DFT results

Calculations on dissociative electron ionisation of an isolated SiCl3 molecule into SiCl2⁺, atomic chlorine and 2 outgoing electrons with CCSD(T)//ωB97X-D3(BJ) (remark: not checked against measurements) yield a thermodynamic threshold energy at 0 K of 12.40 eV.
With transition-state theory on rev-vdW-DF2//r2SCAN+rVV10, we obtain for the reaction HfCl4 → HfCl3* + Cl* (dissociative adsorption) on bare amorphous Al2O3 (1.11 nm² cell) (remark: r2SCAN+rVV10 missed its lab check on barriers; one patch of a glass that a learned potential made) a log10(k/s⁻¹) from the adsorbed state at 100 °C of 10.4, a log10(k/s⁻¹) from the adsorbed state at 200 °C of 10.8, a log10(k/s⁻¹) from the adsorbed state at 300 °C of 11.0 and a log10(k/s⁻¹) from the adsorbed state at 400 °C of 11.2.
With PW6B95-D3(BJ)//ωB97X-D3(BJ), we obtain for the abstraction reaction CoCl2 + CH3 → CoCl + CH3Cl in the gas phase (remark: the same calculation in ωB97M-V missed its lab check on activation energies; the saddle lies below the separated products; part of the path wasn't followed, so the barrier may be higher) a transition-state enthalpy at 298 K (relative to the separated reactants, triplet path) of 2.3 kJ/mol.
With PBEsol on r2SCAN+rVV10 geometries, we obtain for rutile TiO2 with 1 Ti replaced by Ta and 1 O by N in a supercell of 16 formula units (lowest arrangement found, stress-free, space group Cm, the ideal rutile cell's axes a ≤ b) (remark: this method missed its lab check) an ε∞ along a of 7.38, an optical dielectric constant along the b axis of 7.38 and an optical dielectric constant along the c axis of 8.77.
With PBEsol on r2SCAN+rVV10 geometries, we obtain for a free-standing (001) film of 8 cation layers cut from tetragonal (P42/nmc) HfO2 (indexed on a 3.6 × 3.6 × 5.2 Å cell, with 2 H2O taken up on each face per 25 Å² cell) (remark: not checked against measurements; it may have no barrier to the lower form; only metastable) an excess energy over the bulk monoclinic (P21/c) polymorph and free H2O molecules at 0 K of 151.2 meV per cation.
Calculations on gaseous Pt(MeCp)Me2 (name: dimethyl(methylcyclopentadienyl)platinum) with r2SCAN-D4//ωB97X-D3(BJ) (remark: not checked against measurements) yield an ionisation energy (vertical) of 6.80 eV, an adiabatic ionization energy of 6.61 eV, a vertical electron affinity of 0.97 eV, an electron affinity E(optimized neutral) − E(optimized anion) of 1.50 eV and an anion vertical detachment energy of 2.03 eV.
With r2SCAN with HSE06 band edges, we obtain for W on Zr's site in HfZrO4 (space group P21) (an ordered alloy) (remark: spin-orbit coupling matters here, and is left out; less sure for a partly filled d or f shell; the host's gap may be too narrow) a (2+/+) thermodynamic transition level above the valence band edge of 3.05 eV, a (2+/+) thermodynamic transition level below the conduction band edge of 2.66 eV, a (+/0) thermodynamic transition level above the valence band edge of 3.34 eV, a (+/0) thermodynamic transition level below the conduction band edge of 2.36 eV, a (0/2−) thermodynamic transition level above the valence band edge of 4.82 eV and a (0/2−) thermodynamic transition level below the conduction band edge of 0.89 eV.
With r2SCAN+rVV10, we obtain for the reaction Si-H* + AlCl3 → Si-AlCl2* + HCl (ligand exchange on a hydrogen-ended surface) on H-passivated Si(100)-(2×1), each dimer atom bonded to one H (1.18 nm² cell) an Al-Si bond length of the newly formed bond in the product of 2.41 Å.
With transition-state theory on r2SCAN+rVV10, we obtain for the reaction N-H* + HfCp(OMe)3 → N-Hf(C5H5)(OMe)2* + MeOH (HfCp(OMe)3 = (cyclopentadienyl)trimethoxohafnium) at a full inhibitor layer of acetic acid (bound by AcOH + NH2* → C2H3O2* + NH3; 4.3 per nm²), less one molecule per cell, on a-Si3N4 with 4.3 NH2/nm² and 4.3 NH/nm² (1.16 nm² cell, gas at 10 Pa) (remark: not checked against measurements; its edge-sharing tetrahedra may be unusually reactive; one patch of a glass that a learned potential made; the slab has a lower form; with estimated vibrations) an Arrhenius parameter Ea for the rate constant from the adsorbed state at 250 °C of 0.78 eV, a log10 A (s⁻¹), reaction from the adsorbed state, 250 °C of 7.9, a log10 of the forward rate constant from the adsorbed state (s⁻¹) at 250 °C of 0.4, a log kb (base 10, backward reaction, s⁻¹) at 250 °C of 10.9 and a log10 of the reaction probability at 250 °C of -9.3.
With harmonic transition-state theory on rev-vdW-DF2, we obtain for the loss of one N atom from adsorbed HCN to the Al/Sc-terminated Al3Sc(111) surface, leaving CH* and N* (remark: this method missed its lab check on barriers) a log10 of the forward rate coefficient in s⁻¹ at 200 °C of 7.3, a log10 of the forward rate coefficient in s⁻¹ at 300 °C of 8.4, a log10 of the forward rate coefficient in s⁻¹ at 400 °C of 9.1, a log10 of the reverse rate constant in s⁻¹ at 300 °C, per site at unit coverages of 3.5 and a log10 of the reactive uptake coefficient per gas-surface collision at T = 300 °C of 0.0.
With ωB97M-V//ωB97X-D3(BJ), we obtain for gaseous MnCp(OH)⁺ (cation of: (cyclopentadienyl)(hydroxo)manganese) a ground-state multiplicity of 5.
Calculations on the gas-phase reaction InCl2(NHEt) → InHCl2 + HN=CHMe with ωB97M-V//PBE0-D3(BJ) (remark: not checked against measurements) yield a ΔrH(298 K) of 86.4 kJ/mol, a free energy change ΔG for the reaction at 298 K, 1 bar of 39 kJ/mol, a free energy change ΔG for the reaction at 500 K, 1 bar of 4 kJ/mol and a free energy change ΔG for the reaction at 700 K, 1 bar of -32 kJ/mol.
With r2SCAN+rVV10, we obtain for a shorted capacitor of polar (Pca21) ZrO2 (001) between Si-ended NiSi2(001) electrodes (8 cation planes thick, fluorite-type NiSi2 strained to fit the film, abrupt single-domain model, polarization counted from cubic fluorite, at the interface that the polarization points away from) (remark: not checked against measurements; the electrode is strained by up to 5.8%; an electrode reconstructed) a film–electrode spacing, measured from the outermost cations to the first electrode plane of 2.85 Å, a vertical buckling in the electrode's terminating layer at the interface of 0.07 Å, an electrode Bader charge (half nearest the interface) of 4.02 e/nm², a mean Bader charge q_Bader of the film's outermost O of -1.50 e and a maximum protrusion of film oxygen beyond the film's outermost cations of 1.25 Å.
With ωB97M-V/SMD//B3LYP-D4, we obtain for Si–O bond cleavage in Si(OSiH3)2(OH)-OSiH3 (a cluster model of SiO2) by aqueous NH2OH attacking through its O atom (3 further explicit waters, etchant at 1 mol/L, associative path) (remark: this method missed its lab check) a largest free energy barrier at 25 °C measured from the reactants or any preceding minimum of 88.7 kJ/mol, a base-10 logarithm of the per-bond Eyring rate in s⁻¹ at 25 °C and an etchant concentration of 1 mol L⁻¹ of -2.7 and a log k2 (Eyring, per bond, k2 in M⁻¹ s⁻¹, 25 °C, infinite dilution) of -2.7.
With PBE0-D3(BJ)//ωB97X-D3(BJ), we obtain for the process GeCl3(OH)(g) + e⁻ → GeCl2(OH)(g) + Cl⁺(g) + 2e⁻ (remark: not checked against measurements) a thermodynamic threshold energy at 0 K of 16.78 eV.
With transition-state theory on optB88-vdW//r2SCAN+rVV10, we obtain for the reaction O-H* + Hf(NMe2)4 → O-Hf(NMe2)3* + HNMe2 (Hf(NMe2)4 = tetrakis(dimethylamido)hafnium) at a full inhibitor layer of acetic acid (bound by AcOH + OH* → C2H3O2* + H2O; 3.4 per nm²) on amorphous SiO2 with 4.1×10¹⁴ OH/cm² (1.45 nm² cell, gas at 10 Pa) (remark: not checked against measurements; from a constrained structure, not a true saddle; one patch of a glass that a learned potential made; the slab has a lower form; with estimated vibrations) a log10 of the forward rate constant from the adsorbed state (s⁻¹) at 250 °C of 2.1.
Calculations on the gas-phase reaction H2O + Si(OCH3)(OSiH3)3 → Si(OH)(OSiH3)3 + CH3OH (second reactant: a molecular model of a methoxy group; surface modeled: silica) with transition-state theory with Eckart tunneling on ωB97M-V//ωB97X-D3(BJ) (remark: not checked against measurements) yield a decadic logarithm of the fraction of reactive collisions in the infinite-pressure limit at 100 °C of -45.2, a decadic logarithm of the fraction of reactive collisions in the infinite-pressure limit at 200 °C of -36.8, a decadic logarithm of the fraction of reactive collisions in the infinite-pressure limit at 300 °C of -31.3 and a decadic logarithm of the fraction of reactive collisions in the infinite-pressure limit at 400 °C of -27.3.
With scalar-relativistic CCSD(T), we obtain for the isolated neutral F–Os diatomic system (lowest electronic state found, head-on collision, by centre-of-mass energy) (remark: not checked against measurements) a distance of closest approach at 300 eV of 0.698 Å.
With r²SCAN, we obtain for C at the Σ19 (331)[1-10] symmetric tilt grain boundary in fcc Cu (most stable site, one solute atom per 1.11 nm²) a nearest Cu neighbor distance of the C solute of 2.03 Å, a C solute charge from Bader analysis of -1.03 e and a Voronoi volume of the C solute of 8.0 Å3.
With HSE06, we obtain for the polar orthorhombic Pca21 phase of ZrO2 in which yttrium replaces 12.5% of the cations, filling consecutive cation planes normal to c one at a time, and 3.12% of the oxygen atoms are removed for charge balance (stress-free, Zr28Y4O62 cell, single domain, axis 1 the long one and 3 along the polarization as counted from fluorite) (remark: not checked against measurements; the polar phase is strongly distorted; functionals disagree widely) a piezoelectric coefficient d33 of 2.0 pm/V and a d33,f (clamped film, along c) of 1.35 pm/V.
With r2SCAN-D4//ωB97X-D3(BJ), we obtain for the gas-phase dissociative electron attachment e⁻ + CF3CH2OH → CF3⁻ + CH2OH (parent molecule: 2,2,2-trifluoroethanol) (remark: not checked against measurements) a thermodynamic threshold energy at 0 K of 2.22 eV.
With r2SCAN-D4/SMD//B3LYP-D4, we obtain for the aqueous cleavage of the Si-N bond of Si(OH)2F-NHSiH3 (a cluster model of silicon nitride) by water (helped by H3PO4) (3 further explicit waters, etchant at 1 mol/L, associative path) (remark: this method missed its lab check) a reactant-complex free energy at 25 °C, referenced to the free reactants of 14.5 kJ/mol, a first transition-state free energy referenced to the reactants at infinite separation (silicon–oxygen bond formation, 25 °C) of 32.0 kJ/mol, a relative Gibbs energy of intermediate 1 (adduct, 25 °C, separated reactants = 0) of 29.5 kJ/mol, a Gibbs energy ΔG of transition state 2 (transfer of hydrogen) relative to the infinitely separated reactants at 25 °C of 28.5 kJ/mol, a ΔG of the second intermediate vs. separated reactants (adduct, 25 °C) of 28.1 kJ/mol and a G_rel of the 3rd intermediate (adduct, T = 25 °C, zero at isolated reactants) of 4.8 kJ/mol.
With PBE0-D3(BJ)//ωB97X-D3(BJ), we obtain for the gas-phase dissociative ionization e⁻ + V(NEtMe) → V + NEtMe⁺ (rearranged) + 2 e⁻ (remark: not checked against measurements; a ground state's spin is unsure) a thermodynamic threshold energy at 0 K of 8.55 eV.
With RPBE//rev-vdW-DF2, we obtain for dissociation of adsorbed cyclo[CH(SiH3)CHCHCHCH] into cyclo[CH(SiH2)CHCHCHCH]* and H* on Co/Si-terminated CoSi(100) (remark: not checked against measurements) a surface reaction energy ΔE, each adsorbate in its own cell of -0.44 eV.
With HSE06, we obtain for interstitial O in a stack of amorphous Al2O3 sandwiched between TiN(001) electrodes (1.9 Å from the electrode's outer plane at interface 1, 8.6×10¹³ per cm²) (remark: one site in one model; the defect moves or rebonds away from this site; includes a wider rearrangement of the stack; not checked against measurements) a defect formation energy at the electrode Fermi level, referenced to O2 molecules of -5.04 eV.
With rev-vdW-DF2, we obtain for Ti(cyclo[CCHCHCHCH])(N(CH3)2)3 adsorbed on Si-terminated TiSi(210) (axes b < c < a) (remark: this method missed its lab check) a formation energy referenced to solid Ti and gas-phase CH4, NH3 and H2 of 7.27 eV.
Calculations on *PH3 → *PH2 + *H on NiSi2(111) (Si-terminated) with harmonic transition-state theory on RPBE//rev-vdW-DF2 yield a log10 of the forward rate coefficient in s⁻¹ at 200 °C of 9.3, a log10 of the forward rate coefficient in s⁻¹ at 300 °C of 9.8, a log10 of the forward rate coefficient in s⁻¹ at 400 °C of 10.1, a log10 of the reverse rate constant in s⁻¹ at 300 °C, per site at unit coverages of 3.9 and a log10 of the reactive uptake coefficient per gas-surface collision at T = 300 °C of -6.5.
Calculations on a Ga atom (bonded to 5 O at 1.83 to 2.17 Å) in amorphous Ga-Zn mixed oxide with a molar Ga-to-Zn ratio of 2:1 (defect-free, quenched sample 2) with HSE06 on r2SCAN geometries (remark: such values missed their lab check; a learned potential made the glass) yield a ⁷¹Ga NMR quadrupolar coupling parameter C_Q of -21.3 MHz.
Calculations on an O atom (bonded to 2 In and 1 Zn; 3.34 Å from the defect) at interstitial H (charge -1; as a hydroxyl; nearest metals Zn at 2.3 Å, Zn at 2.5 Å, In at 2.6 Å, In at 2.6 Å and Ga at 3.0 Å) in amorphous phase of InGaZnO4 (3 K/ps quench) with r²SCAN (remark: such values missed their lab check; a learned potential made the glass; it may ionize in a larger cell; metals trap two of the electrons, and in HSE06 such forms are almost never as stable as charge +1) yield a C_Q(¹⁷O) of 4.78 MHz and an EFG asymmetry parameter η of 0.35.
With RPBE on r2SCAN geometries, we obtain for slip by 1/3[1-100] on (0001) in Zr (space group P63/mmc) (under 2% tensile biaxial strain in the plane) (remark: not checked against measurements) a γus (normal relaxation only) of 308 mJ/m² and a GSFE at full slip (normal relaxation only) of 245 mJ/m².
Calculations on an O atom (bonded to 1 In, 1 Ga and 1 Zn; 2.89 Å from the defect) at interstitial H (charge -1; as H on metal; nearest metals In at 1.9 Å, In at 1.9 Å, Zn at 3.5 Å, Zn at 3.5 Å and In at 3.6 Å) in amorphous In-Ga-Zn-O (In:Ga:Zn = 4:2:3) with LAK on r2SCAN geometries (remark: such values missed their lab check; a learned potential made the glass; usually not the lowest form at this charge; includes a lasting rearrangement of the glass) yield a C_Q(¹⁷O) of 3.14 MHz.
With RPBE, we obtain for the B-doped (11-24)[1-100] symmetric tilt GB in hcp Ru (one solute atom per 0.65 nm²) (remark: only its sign in r2SCAN was checked against measurements) a ΔW_sep per solute atom (Rice-Wang), solute at the most stable site of either fracture surface, negative for embrittlement of 0.41 eV.